First-principles data

When CaY2Po4 in C2/m is calculated with r²SCAN+rVV10, the volume is 36.4 Å³/atom.
When InTi$_{4}$N$_{5}$ in I4/m is calculated with r²SCAN, the volume is 10.2 Å³/atom.
We ran r²SCAN+rVV10 on CsBi$_{2}$VO$_{6}$ in Cc and found that its volume is 17.6 Å³/atom.
We ran r²SCAN+rVV10 on AlSnN in P$\bar{3}$m1 and found that its volume is 19.0 Å³/atom.
When Sc$_{2}$WTe$_{5}$ in P6$_{3}$/mmc is calculated with r²SCAN+rVV10, the volume is 27.7 Å³/atom.
When TiMn$_{3}$RuP$_{4}$ in Pnma is calculated with r²SCAN+rVV10, the volume is 14.3 Å³/atom.
We ran GGA-PBEsol on LuFeGe$_{2}$ in Cmcm and found that its volume is 16.9 Å³/atom.
We ran r²SCAN on Ba$_{3}$Mo$_{2}$As$_{4}$ in Cm and found that its volume is 30.2 Å³/atom.
When ZnRuF7 in C2/c is calculated with r²SCAN+rVV10, the volume is 13.3 Å³/atom.
We ran HSE on RaAc2O4 in Pnma and found that its volume is 19.9 Å³/atom.
We ran r²SCAN on NbInSn in Fddd and found that its volume is 23.4 Å³/atom.
We ran r²SCAN on W2RhZn in Cmme and found that its volume is 14.8 Å³/atom.
We ran r²SCAN on ScGa$_{3}$N$_{4}$ in Pmn2$_{1}$ and found that its volume is 11.5 Å³/atom.
When Ba2VWO6 in Fm-3m is calculated with HSE, the volume is 13.3 Å³/atom.
When AgInO(AsO$_{4}$) in P$\bar{1}$ is calculated with HSE06+D3, the volume is 12.8 Å³/atom.
When NbPdZn2 in P4/mmm is calculated with r²SCAN, the volume is 14.9 Å³/atom.